Al₄BAs₃Sb₂ in Cm, in the Ga₄BAs₃Sb₂ lattice / r²SCAN+D3(BJ)+SOC / calculated energy gap 0.83 eV